Calculated properties

r²SCAN+rVV10 run on rhombohedral Na3Sc3PaSe8 (R-3m, No. 166) finished: unsigned on-site spin magnetic moment (Pa, w/ SOC) = 0.82 μ_B